When Fe2Co4AlGaC2 in I4/mmm is calculated with DFT (LDA) (remark: doubtful: it includes the strain energy of another functional's geometry), the E$_{form}$ is -0.2 eV/atom.
When HfZr2NbN4 in Pmmm is calculated with DFT (r2SCAN), the E$_{form}$ is -1.8 eV/atom.
We ran r2SCAN+SOC on Ru$_{2}$Ta in No. 194 and found that its E$_{form}$ is -0.2 eV/atom.
When HfV2N in P4/nmm is calculated with DFT (r2SCAN), the E$_{form}$ is -1.0 eV/atom.
We ran DFT (PBEsol) on PbSn$_{2}$Ba$_{6}$Ge$_{3}$ in No. 5 and found that its E$_{form}$ is -0.7 eV/atom.
We ran PET-MAD-S 1.6 (machine-learned potential) on Na$_{3}$BrF$_{2}$ in No. 164 and found that its E$_{form}$ is -2.5 eV/atom.
We ran DFT (PBEsol) on InSc$_{7}$O$_{12}$ in No. 6 and found that its E$_{form}$ is -3.2 eV/atom.
When ZnHf$_{4}$P in No. 97 is calculated with SevenNet-0 (machine-learned potential), the E$_{form}$ is -0.6 eV/atom.